- bare Mo(110) vs. a-SiO2 (4.1 OH/nm²), initial uptake of bis(tert-butylimido)bis(dimethylamido)molybdenum after the inhibitor acetylacetone (enol) (100 Pa; a layer with a one-molecule gap in each cell wherever it stays), precursor at 10 Pa: transition-state theory on rev-vdW-DF2//r2SCAN+rVV10 (no better than guessing on published processes) (remark: this method missed its lab check on sticking probabilities; first steps on ideal surfaces, not a film's selectivity; one patch of a glass that a learned potential made; the slab has a lower form; this approach missed its lab check on selectivity; uptake on Mo(110) may be too low; uptake on SiO2 may be too high) lg of the substrate-to-substrate uptake rate ratio, Mo(110) divided by SiO2, T = 150 °C -23.4, lg of the substrate-to-substrate uptake rate ratio, Mo(110) divided by SiO2, T = 250 °C -21.4